Bi2In2S5O (P1, No. 1), ε_biax = -2.25% in the (010) plane; r²SCAN; longest distance from O to its first shell of neighbours 2.309 Å; strain normal to the (010) plane 2.854 %
YAgOSe (R-3m, No. 166); r²SCAN; calculated smallest direct gap 1.085 eV
Pb2TiS3Se3 (P3m1), on the lattice of Sn2TiS3Se3; rVV10 (remark: without LO-TO splitting); highest zone-center phonon frequency 279 cm-1
Ge9C (R3m), on the lattice of Si9C; SevenNet-l3i5 (machine-learned potential) (remark: without LO-TO splitting); highest zone-center phonon frequency 567 cm-1
CdPtAgAu5 (Immm, No. 71); PET-OMAD-S (machine-learned potential); bulk modulus 159 GPa
H3SBr (R3m, No. 160), +1.5% uniaxial deformation along [1-100]; BEEF-vdW (remark: doubtful: it relaxed to a cell whose proportions differ from the given one's by over 8%; without LO-TO splitting); highest zone-center phonon frequency 2188 cm-1
WReS3Te (P3m1, No. 156); rVV10; formation energy -0.45 eV/atom
LaSn2 (P-3m1, No. 164); PET-MAD-S 1.6 (machine-learned potential) (remark: doubtful: it relaxed to a cell whose proportions differ from the given one's by over 8%); shear modulus (Hill average) 15.50 GPa; Young's modulus (Hill average) 42.81 GPa; elastic constant C11 87.74 GPa; elastic constant C12 58.61 GPa; elastic constant C13 45.39 GPa; elastic constant C33 74.15 GPa